DFT results

1. tetragonal TlAgI2(100) (I4/mcm, No. 140), 8.2 Å film: DFT-HSE06 average nearest-neighbour interatomic distance 3.048 Å, film thickness measured between the outermost atomic centers 7.249 Å, min. internuclear distance 2.828 Å
2. rhombohedral CuNiIrBa(11-20) (R3m, No. 160), 6.3 Å film: DFT-PBEsol average nearest-neighbour interatomic distance 2.536 Å, film thickness measured between the outermost atomic centers 4.577 Å, min. internuclear distance 2.356 Å
3. rhombohedral ordered Ba0.5Ca0.5F(10-10) (R-3m, No. 166), 5.0 Å film: DFT-r2SCAN average nearest-neighbour interatomic distance 2.261 Å, film thickness measured between the outermost atomic centers 4.174 Å, min. internuclear distance 2.118 Å
4. orthorhombic LaSr2F8(001) (Immm, No. 71), 18.2 Å film: DFT-r2SCAN average nearest-neighbour interatomic distance 2.427 Å, film thickness measured between the outermost atomic centers 16.06 Å, min. internuclear distance 2.169 Å
5. hexagonal ZnRbP(11-20) (P63/mmc, No. 194), 6.1 Å film: DFT-HSE06 average nearest-neighbour interatomic distance 2.620 Å, film thickness measured between the outermost atomic centers 4.943 Å, min. internuclear distance 2.208 Å
6. Pd2AgSb, (110) film, about 9 Å thick (on the ordered crystal's own axes), with Au for the outermost Ag: DFT-PBEsol average nearest-neighbour interatomic distance 2.742 Å, separation of the outermost nuclei along the surface normal 7.085 Å, shortest interatomic distance between a substituted site and the remainder of the film 2.801 Å
7. tetragonal Rh2IrTa3(101) (P4/mmm, No. 123), 11.0 Å film: DFT-r2SCAN average nearest-neighbour interatomic distance 2.680 Å, film thickness measured between the outermost atomic centers 10.00 Å, min. internuclear distance 2.602 Å
8. monoclinic Ga2Pd6Sc(010) (C2/m, No. 12), 4.5 Å film: DFT-r2SCAN average nearest-neighbour interatomic distance 2.556 Å, film thickness measured between the outermost atomic centers 2.385 Å, min. internuclear distance 2.528 Å